Simulation summary

Q: What does PBEsol give for Hg2Be4S3Se3 in P3m1, no. 156?
A: The directional harmonic mean hole mass ⟨1/m_h*⟩⁻¹ is 0.616 m₀.

Q: What does r2SCAN give for BaScAuTe3 in Cmcm, no. 63?
A: The directional harmonic mean hole mass ⟨1/m_h*⟩⁻¹ is 0.298 m₀.

Q: What does HSE06 give for BaTiO3 in Amm2, no. 38 (+3.6% shear strain between [001] and [010]) (remark: doubtful)?
A: The directional harmonic mean hole mass ⟨1/m_h*⟩⁻¹ is 1.205 m₀.

Task: estimate the r2SCAN+rVV10 result for TiSnPtS6 in P3m1, no. 156.
Answer: directional harmonic mean hole mass ⟨1/m_h*⟩⁻¹ 1.407 m₀

Task: estimate the PBEsol result for Pb2Hf2ZrO8 in C2/m, no. 12 (at 20 GPa) (remark: doubtful).
Answer: directional harmonic mean hole mass ⟨1/m_h*⟩⁻¹ 0.754 m₀

Q: What does LDA give for Ba3CaHf2O8 in P-3m1, no. 164 (remark: doubtful)?
A: The directional harmonic mean hole mass ⟨1/m_h*⟩⁻¹ is 1.711 m₀.

Task: estimate the r2SCAN result for LaCsSeTe in R3m, no. 160.
Answer: directional harmonic mean hole mass ⟨1/m_h*⟩⁻¹ 0.632 m₀, G_VRH 16.58 GPa, modulus of elasticity (Hill average) 41.89 GPa, single-crystal elastic constant C11 53.67 GPa and single-crystal elastic constant C12 16.67 GPa

Q: What does r2SCAN+rVV10 give for C4H12Cl2CoN20 in P4nc (remark: doubtful)?
A: The directional harmonic mean hole mass ⟨1/m_h*⟩⁻¹ is 1.438 m₀.